At the r²SCAN+rVV10 level, H<sub>2</sub>S adsorbed on fluorinated monoclinic ZrO<sub>2</sub>(001) with 7.5 bridging F per nm² (molecularly adsorbed at 0.93 per nm²) shows a shortest bond length between an S atom of the adsorbate and an Zr atom of the surface of 2.83 Å, a S-H(ads)···O hydrogen bond length (shortest, H···O) of 2.03 Å and a largest Δr(S–H) upon adsorption of 0.017 Å.

At the r²SCAN+rVV10 level, a full inhibitor layer of acetone (bound by acetone → C3H5O* + ½ H2) on bare W(110) (1.48 nm² cell, 4.7 molecules per nm²) shows a mean d_C-W at the adsorbate-surface interface of 2.38 Å, a mean d_O-W at the adsorbate-surface interface of 2.15 Å, a Bader charge of the largest adsorbed moiety of a molecule, averaged over the molecules of -1.12 e and a difference in cell dipole moment, inhibited minus uninhibited surface (positive if its positive end points outward) of 1.35 e Å.

According to r²SCAN, an O atom (bonded to 2 In and 2 Zn; 3.48 Å from the defect) at an O vacancy holding one H (charge -1; as H on metal; the missing O was bonded to 2 In and 2 Zn; nearest metals Zn at 1.8 Å, In at 2.0 Å, In at 2.3 Å, Zn at 2.4 Å and Zn at 3.3 Å) in a-InZnO (In:Zn = 1:3) (remark: not checked against measurements; a learned potential made the glass; it may ionize in a larger cell; metals trap two of the electrons, and in HSE06 such forms are almost never as stable as charge +1; without the cell's charged background, about 0.2 eV higher per unit of positive charge; with the core hole its sign may differ) has an O 1s binding energy shift without final-state effects, relative to the O average in the defect-free film of -0.08 eV and an initial-state oxygen 1s core-electron binding energy minus that of the same atom without the defect of -0.46 eV.

At the r²SCAN level, the N–H complex (N<sub>As</sub>–H<sub>i</sub>) in GaAs (charge +1, C3v symmetry, local vibrational mode: the highest of 4, mainly a stretch of N-H) shows a harmonic frequency shift on replacing the defect's hydrogen with deuterium of -896.0 1/cm, a H/D wavenumber ratio in the harmonic approximation on deuteration of the defect of 1.370 and a harmonic ¹⁴N → ¹⁵N isotope shift for the defect N atom of -7.1 1/cm.